First-principles data

We ran r2SCAN on Ga3Al3N3P2As (Pm) (1/1 SL) and found that its average volume per atom is 15 Å3/atom.
When In3P2As (I-4m2) is calculated with PBEsol, the formation energy is -0.2 eV atom⁻¹.
We ran HSE06 on MoTiS2TeSe (P3m1) (1/1 SL) and found that its density of states within about 0.4 eV of the Fermi energy is 0.243 states/eV per atom.
When Co4Rh (C2/m) is calculated with PET-OMat-S (machine-learned potential), the Debye temperature from elastic constants is 434.5 K.
We ran r2SCAN on SnHf2 (I4/mmm) and found that its formation energy is -0.3 eV atom⁻¹.
When SrEuCa2Mg2P2As2 (Cm) (1 + 1 superlattice) is calculated with r2SCAN, the density of states within about 0.4 eV of the Fermi energy is 0.763 states/eV per atom, the degree of spin polarisation around EF is 98.06 % and the largest local magnetic moment (spin contribution) is 6.541 μ_B.
We ran r2SCAN on AgCo4 (R-3m) and found that its formation energy is 0.2 eV atom⁻¹.
We ran PBEsol on Co2FeMnSi2 (Pmc21) (1/1 SL) and found that its formation energy is -0.5 eV atom⁻¹.